Calculated properties

We ran PBEsol on rescaled r²SCAN geometries on Cl diffusing interstitially in elemental silver (Ag) (Fm-3m) (remark: not checked against measurements) and found that its classical energy barrier to three-dimensional migration (no ZPE) is 0.28 eV and its 3D diffusion barrier with r2SCAN zero-point correction is 0.27 eV. When B diffusing interstitially in trimolybdenum silicide (Mo3Si) (Pm-3n) is calculated with RPBE on rescaled r²SCAN geometries (remark: not checked against measurements), the classical energy barrier to three-dimensional migration (no ZPE) is 0.36 eV and the 3D diffusion barrier with r2SCAN zero-point correction is 0.32 eV.